Computed values

[ωB97X-D3(BJ)] gaseous TiCpH3⁻, doublet, anion of: (cyclopentadienyl)trihydridotitanium: lowest Hirshfeld spin population among terminal H ligands on the Ti center = 0.00, highest Hirshfeld spin population ρ_spin of an individual monatomic H ligand on the central Ti = 0.01